DFT results

2D heterostructure WSi2N4/phosphorene by HSE06 with r2SCAN's spin-orbit shift => calculated bandgap of phosphorene 1.55 eV, calculated bandgap of WSi2N4 2.73 eV
Al0.8125In0.1875N/Al0.75In0.25N heterostructure on ZnO(0001) by HSE06 + SOC => calculated bandgap of Al0.75In0.25N 3.56 eV
I4/mmm ZrAl3(101) on F-43m LiZnP(110) by r2SCAN+rVV10 => shortest nearest-neighbor distance across the interface 2.46 Å, dipole potential step across the interface 0.824 eV
orthorhombic Ba2ZnBi2(010) on triclinic HZO(001) [baddeleyite (001)] by r2SCAN+rVV10 => work of separation 1.03 J m-2, shortest nearest-neighbor distance across the interface 2.67 Å, dipole potential step across the interface -1.11 eV
Ti3Ge2 (titanium germanide) (P4/mbm) by r2SCAN => crystal density 6.00 g/cm³, signed distance to the hull of all other phases (positive above) 45 meV/atom, cohesive energy Ec 5.06 eV per atom, electronic DOS g(EF) 0.66 per eV per atom
2D heterostructure molybdenum ditelluride/platinum diselenide by r2SCAN+rVV10 with HSE06 band edges (remark: this method failed a lab check: barrier for holes) => VBM of PtSe2 relative to MoTe2 -0.650 eV
cubic aluminum(110) deposited on triclinic Te3SeO8(001) by r2SCAN+rVV10 with HSE06 band edges (remark: this method failed a lab check: a barrier's change between two metals on one substrate) => φBn 0.712 eV, φBp 3.20 eV
aluminum fluoride (01−12)–iridium(111) interface by r2SCAN+rVV10 (remark: this method failed a lab check: a work of adhesion's change between two substrates) => work of separation 0.420 J m-2, work of adhesion (capped at twice the metal surface energy) 0.417 J m-2, equilibrium contact angle 149 degrees
cubic SrTl(110) deposited on orthorhombic barium titanate (010) by r2SCAN+rVV10 with HSE06 band edges (remark: this method failed a lab check: a barrier's change between two metals on one substrate) => φBn 0.132 eV, φBp 3.38 eV
cubic Ti3AlC(100) on cubic zinc sulfide (110) by r2SCAN+rVV10 (remark: this method failed a lab check: work of separation) => work of separation 1.44 J m-2
ZnC4H2O4·2H2O (P21/c) by r2SCAN+rVV10 => net spin moment 0.00 μB per atom
hexagonal vanadium diboride (10-11) on orthorhombic Cu2HgSiS4(010) by r2SCAN+rVV10 => shortest nearest-neighbor distance across the interface 2.07 Å, dipole potential step across the interface 0.420 eV
cubic platinum(110) on hexagonal manganese antimonide (10-11), coincidence cell 3 by r2SCAN+rVV10 => work of separation 3.93 J m-2, shortest nearest-neighbor distance across the interface 2.55 Å, ΔΦ (Pt relative to MnSb) 1.90 eV
F-43m AlP(110) on F-43m CuCl(110) by r2SCAN+rVV10 with HSE06 band edges => VBM of AlP relative to CuCl 0.182 eV, CBM of AlP relative to CuCl 0.0833 eV
Sc3Ga4 (Immm) by PBEsol => modulus of rigidity (G) 56 GPa, modulus of elasticity 137 GPa
lanthanum indate (100)–platinum(111) interface by r2SCAN+rVV10 (remark: this method failed a lab check: a work of adhesion's change between two substrates) => work of separation 1.69 J m-2, work of adhesion (capped at twice the metal surface energy) 1.69 J m-2, equilibrium contact angle 101 degrees
hexagonal vanadium diboride (10-12) on tetragonal Ca4As2O(001) by r2SCAN+rVV10 => shortest nearest-neighbor distance across the interface 2.46 Å, dipole potential step across the interface 1.16 eV
orthorhombic lead chloride (001)/hexagonal tungsten diselenide (0001) interface by r2SCAN+rVV10 with HSE06 band edges => VBM of PbCl2 relative to WSe2 -2.08 eV, CBM of PbCl2 relative to WSe2 0.767 eV
tetragonal BST50(100) [perovskite (110)]/orthorhombic barium magnesium fluoride (010) interface by r2SCAN+rVV10 with HSE06 band edges => VBM of BaSrTi2O6 relative to BaMgF4 3.38 eV, CBM of BaSrTi2O6 relative to BaMgF4 -2.77 eV
cubic lutetium oxide (110) on cubic cadmium selenide (110) by r2SCAN+rVV10 => work of separation 0.677 J m-2, shortest nearest-neighbor distance across the interface 2.22 Å, dipole potential step across the interface -1.42 eV
Fm-3m CaF2(111) on Fm-3m Rb2PtCl6(111) by r2SCAN+rVV10 with HSE06 band edges => VBM of CaF2 relative to Rb2PtCl6 -1.59 eV, CBM of CaF2 relative to Rb2PtCl6 4.89 eV
cubic titanium nitride (100) deposited on cubic dysprosium oxide (110) by r2SCAN+rVV10 with HSE06 band edges (remark: this method failed a lab check: a barrier's change between two metals on one substrate; 4f levels left out) => φBn 1.22 eV, φBp 4.27 eV
P-62m SrP(10-10) on Fd-3m Si(100) by r2SCAN+rVV10 => work of separation 2.01 J m-2, shortest nearest-neighbor distance across the interface 2.28 Å, dipole potential step across the interface -2.26 eV
Ta-Ga compound TaGa (Cmcm) by r2SCAN => bulk modulus 184 GPa
cubic NbRuSb(110) on cubic germanium telluride (110) by r2SCAN+rVV10 => work of separation 2.02 J m-2, shortest nearest-neighbor distance across the interface 2.53 Å, dipole potential step across the interface -0.322 eV
cubic scandium monosulfide (100) deposited on hexagonal beryllium oxide (10-10) by r2SCAN+rVV10 with HSE06 band edges (remark: this method failed a lab check: a barrier's change between two metals on one substrate) => φBn 3.89 eV, φBp 5.71 eV
Ga0.25Al0.75As/AlP0.625As0.375 heterostructure on Ga0.25Al0.75As(001) by HSE06 + SOC => CBM of AlP0.625As0.375 relative to Ga0.25Al0.75As -0.434 eV, VBM of Ga0.25Al0.75As relative to AlP0.625As0.375 0.333 eV, calculated bandgap of Ga0.25Al0.75As 1.98 eV, calculated bandgap of AlP0.625As0.375 1.88 eV
cubic chromium(100) on cubic aluminum phosphide (110) by r2SCAN+rVV10 (remark: this method failed a lab check: work of separation) => work of separation 2.10 J m-2
cubic zinc sulfide (110)/cubic zinc telluride (110) interface by r2SCAN+rVV10 with HSE06 band edges => VBM of ZnS relative to ZnTe -1.38 eV, CBM of ZnS relative to ZnTe -0.00521 eV
cubic holmium monotelluride (100) on cubic barium zirconate (100) by r2SCAN+rVV10 (remark: this method failed a lab check: work of separation) => work of separation 0.907 J m-2
tetragonal zinc indium selenide (100)/cubic beryllium telluride (110) interface by r2SCAN+rVV10 with HSE06 band edges => VBM of ZnIn2Se4 relative to BeTe -1.29 eV, CBM of ZnIn2Se4 relative to BeTe -1.86 eV
LaOI on PdSe2 by r2SCAN+rVV10 with HSE06 band edges (remark: this method failed a lab check: barrier for holes) => VBM of PdSe2 relative to LaOI 1.06 eV